Computed values

Within DFT (PBE), InGa$_{2}$AlO$_{6}$ in Cm, monoclinic (remark: doubtful) is found to have a hole mass (harmonic mean over directions) of 4.497 m_e.
Within r2SCAN meta-GGA, YAl5N6 in P-3m1 (on the lattice of YGa5N6) is found to have a hole mass (harmonic mean over directions) of 0.477 m_e.
germanium(II) fluoride (GeF$_{2}$) in Pnma, orthorhombic was studied in DFT (PBEsol), where its hole mass (harmonic mean over directions) equals 2.855 m_e.
Within r2SCAN+rVV10, Sc2TaVO8 in I-4 (-1.5% biaxial strain in the (001) plane) is found to have a hole mass (harmonic mean over directions) of 2.171 m_e, an energy relative to the unstrained cell of 6.624 meV/atom and a mean in-plane stress, positive in tension of -6.825 GPa.
Mg$_{3}$ZnS$_{3}$Se in Pmm2, orthorhombic (ε$_{biax}$ = -2% in the (001) plane) was studied in DFT (PBE) (remark: doubtful), where its hole mass (harmonic mean over directions) equals 0.862 m_e.
HfWO$_{5}$ in Pmn2$_{1}$, orthorhombic (at 16 GPa) was studied in r2SCAN meta-GGA (remark: doubtful), where its hole mass (harmonic mean over directions) equals 1.403 m_e.
Within RPBE, HfSiO4 in P2 (+1.5% shear strain between [001] and [010]) (remark: doubtful) is found to have a hole mass (harmonic mean over directions) of 2.252 m_e.
A 2D form of molybdic oxide (MoO$_{3}$) (biaxial strain ε$_{∥}$ = -0.75%) was studied in PBE+SOC, where its hole mass (harmonic mean over directions) equals 1.173 m_e.
Within r2SCAN+SOC, ordered Hf$_{0.75}$Zr$_{0.25}$O$_{2}$ in I$\bar{4}$2m, tetragonal (cell parameters taken from Hf$_{3}$TiO$_{8}$) (remark: doubtful) is found to have a hole mass (harmonic mean over directions) of 1.280 m_e.
rutile zinc difluoride was studied in PBE+D3 (remark: doubtful), where its hole mass (harmonic mean over directions) equals 3.165 m_e.
Within DFT (PBEsol), pyrochlore lutetium dititanate in Fd$\bar{3}$m, cubic (at 4 GPa) (remark: doubtful) is found to have a hole mass (harmonic mean over directions) of 1.147 m_e.
Within GFN1-xTB (tight binding), AlB3N4 in Pmm2 (at 3 GPa) (remark: doubtful) is found to have a hole mass (harmonic mean over directions) of 1.333 m_e.